Computed values

Within r²SCAN, an O atom (bonded to 2 In and 2 Zn; 3.28 Å from the defect) at an O vacancy (charge +2; the missing O was bonded to 1 Ga and 2 Zn; nearest metals Zn at 2.0 Å, Ga at 2.1 Å, Zn at 2.3 Å, In at 3.5 Å and Ga at 3.6 Å) in amorphous In-Ga-Zn oxide (In:Ga:Zn = 4:2:3) (remark: such values missed their lab check; a learned potential made the glass) is found to have a ¹⁷O quadrupole coupling constant (C_Q) of -1.90 MHz and a quadrupolar asymmetry parameter ηQ of 0.64.